DFT results

At the r²SCAN level, a (101) slab of Pd2YGe2 (I4/mmm) (terminated by Pd over Ge) shows a workfunction of 4.8 eV.
At the r²SCAN level, a (112) slab of Ga4PdNi3Y2 (P-4m2) (terminated by NiGa over Y2NiPdGa2) shows a workfunction of 4.0 eV.
At the r²SCAN level, the (010) surface of Y2RuIrGa (Imm2) (ending in Y over RuIrGa) shows a workfunction of 2.5 eV.
At the r²SCAN level, a (10-10) slab of Ni3Fe (P63/mmc) (terminated by FeNi over 2 Ni) shows a workfunction of 4.6 eV.
According to r²SCAN, the (100) surface of Au4SnSb3 (Pm-3m) (ending in Au2Sb2 over Au2SnSb) has a workfunction of 4.5 eV.
According to r²SCAN, a (100) slab of Sn3GaBa2 (Cm) (terminated by a half-occupied layer of Ba over Sn) has a workfunction of 2.2 eV.
At the r²SCAN level, a (111) slab of Heusler AlMnNi2 (terminated by a half-occupied layer of Mn over Ni) shows a workfunction of 3.9 eV.
According to r²SCAN, the (110) surface of Nb9Ni4Ge (I4/mcm) (ending in 2 Nb over Ni, 2 Nb and 2 Nb) has a workfunction of 4.1 eV.
At the r²SCAN level, a (111) slab of RhBi3O7 (C2221) (terminated by O over O and Rh) shows a workfunction of 5.6 eV.
According to r²SCAN, a (111) slab of antiperovskite AlCe3C (terminated by a half-occupied layer of C over Ce3Al) has a workfunction of 3.2 eV.
According to r²SCAN, a (10-11) slab of Al3CoLu2 (P63/mmc) (terminated by a half-occupied layer of Lu over Lu and Al) has a workfunction of 3.5 eV.
According to r²SCAN, a (100) slab of AuMn (P4/mmm) (terminated by Mn over Au) has a workfunction of 3.5 eV.
At the r2SCAN+rVV10 level, a (01-12) slab of SnHgSe (P3m1) (terminated by Sn over Se) shows a workfunction of 3.9 eV.
According to r²SCAN, a (0001) slab of Pd3B (P6322) (terminated by a half-occupied layer of B over 3 Pd) has a workfunction of 4.8 eV.
At the r²SCAN level, a (011) slab of PdNiYLa (Amm2) (terminated by a half-occupied layer of Y over Pd) shows a workfunction of 3.1 eV.
At the r²SCAN level, a (110) slab of IrZr2 (I4/mcm) (terminated by a half-occupied layer of Zr over Zr) shows a workfunction of 3.4 eV.
According to r²SCAN, the (001) surface of ZnPdGaO4 (C2/m) (ending in Zn over O) has a workfunction of 5.3 eV.
At the r²SCAN level, a (10-10) slab of Sc5Ge3S (P63/mcm) (terminated by Sc over Sc and Ge) shows a workfunction of 3.0 eV.
At the r²SCAN level, a (101) slab of In2Ca4N (I41/amd) (terminated by Ca over CaN, Ca and In) shows a workfunction of 2.6 eV.
According to r²SCAN, a (110) slab of Ga2PdTb (Cmcm) (terminated by Tb over Pd) has a workfunction of 3.0 eV.
At the r²SCAN level, a (110) slab of Cr4ZnCuSe8 (F-43m) (terminated by a half-occupied layer of Se over a half-occupied layer of Cr, a half-occupied layer of Se and CuZnCr2Se4) shows a workfunction of 5.6 eV.
At the r²SCAN level, the (001) surface of LaPtGa2Al (Imm2) (ending in La over Ga) shows a workfunction of 2.6 eV.
At the r²SCAN level, a (10-10) slab of Al2Ni4ZrSc (P-6m2) (terminated by ScNi2 over ZrNi2) shows a workfunction of 3.8 eV.
At the r²SCAN level, a (101) slab of IrRh3Ba2Ge4 (P-4m2) (terminated by 2 Ge over RhIr) shows a workfunction of 4.2 eV.